Calculated properties

## C_Si defect near the polar-face SiO2/4H-SiC interface, C-face (000-1) 4H-SiC/a-SiO2 interface 2, site 5.2 Å into the SiO2, bonded to 4 O
TASK results
remark: one site in one model; one charge is only metastable; not converged with the cell's size; the same calculation in HSE06 missed its lab check
0/-2 trap level above the valence band edge of 4H-SiC: 3.36 eV